According to r²SCAN, NaCu7P16 [No. 1] has an ion-clamped dielectric constant (r²SCAN) of 13.68.

According to r²SCAN, interstitial He in Cu3Ag [No. 129] has a partial atomic volume of a single added He atom of 23.2 Å3 and a difference in total cell magnetic moment (with minus without one interstitial He atom) of 0.00 μB.